Formula  Space group  Method  Theoretical lowest direct energy gap with spin–orbit effects [eV]
SrCa3La2Sb2O12  P1  r2SCAN meta-GGA  4.87